Calculated properties

Li2BeF4 in I-42d by r2SCAN => theoretical band gap 8.9 eV
LiRhSe2 in #164 by HSE06 => theoretical band gap 1.3 eV
Rb2(OH)2·H2O in #6 by HSE06 => theoretical band gap 4.8 eV
LiAgO in I4/mmm by PBE => theoretical band gap 1.1 eV
Na2H2F3(HF2) in #12 by HSE06 => theoretical band gap 9.2 eV
NaZnP in #129 by r2SCANh => theoretical band gap 1.8 eV
LuGeTaO6 in #149 by HSE06 => theoretical band gap 5.1 eV
KAg4AsO4 in F-43m by HSE06 => theoretical band gap 2.4 eV
ScAlSi in #216 by r2SCAN => theoretical band gap 0.0 eV
Ra2BaWO6 in #148 by HSE06 => theoretical band gap 4.2 eV
aluminium orthophosphate in #2 by HSE06 => theoretical band gap 7.5 eV [lab value: AlPO4 (phase not stated): optical gap 8.1 eV]
LiS·H2O in #71 by r2SCAN => theoretical band gap 2.4 eV
PdICl in #7 by DD-r2SCANH with spin-orbit coupling => theoretical band gap 1.3 eV
Ba2AgReO6 in Fm-3m by DD-r2SCANH with spin-orbit coupling => theoretical band gap 2.5 eV
CdSiTe3 in #12 by HSE06 => theoretical band gap 1.2 eV
Cu2HfS2Cl2 in P-3m1 by HSE06 => theoretical band gap 0.3 eV